Computed values

Fe substituting for V in ZrTi3V2C6 in C2/m (1 in 6) was studied in PET-OMat-S (machine-learned potential), where its substitution energy equals 2.68 eV. An arsenic-for-tellurium substitution (site 3 of 3) in Pb₂SeTe in #6 (substitution level 1/6) was studied in SOGGA (remark: doubtful), where its substitution energy equals 0.88 eV. Within MS1, an antimony-for-sulfur substitution in Pt₂SSe₅Ti in #156 (substitution level 1/4) (remark: doubtful: it includes the strain energy of another functional's geometry) is found to have a substitution energy of 0.48 eV. A magnesium-for-vanadium substitution in B2 RuV in #221 (substitution level 1/16) was studied in MACE-MPA-0 (machine-learned potential), where its substitution energy equals -1.07 eV. An indium-for-silver substitution in AgAu₄ in #139 (substitution level 1/5) was studied in MS-PBEl (remark: doubtful: it includes the strain energy of another functional's geometry), where its substitution energy equals -0.39 eV. Within PBEsol, a lead-for-indium substitution in As₆BGa₄In in #115 (substitution level 1/4) is found to have a substitution energy of 1.29 eV. A potassium-for-barium substitution in barium zirconate in #74 (substitution level 1/8) was studied in PET-OMat-S (machine-learned potential) (remark: doubtful), where its substitution energy equals 3.39 eV. Within PBEsol, Ga substituting for Ge (5-fold site) in BaPtGe3 in I4mm (1 in 15) is found to have a substitution energy of 0.04 eV.